[r2SCAN+D3(BJ)+SOC] BaTiF6 (space group R-3m), (11-20) surface, 3.7 Å film (remark: doubtful: it includes the strain energy of another functional's geometry): surface energy γ = 0.4 J m-2